DFT results

1. AlMnPt (P6_3/mmc): DFT (r2SCAN) enthalpy of formation -0.83 eV per atom
2. BaGeZn (I4_1md): DFT (r2SCAN) enthalpy of formation -0.51 eV per atom
3. F8Mn3 (C2/m): r²SCAN+U enthalpy of formation -2.81 eV per atom
4. BiF6KRb2 (Fm-3m): DFT-PBE enthalpy of formation -2.62 eV per atom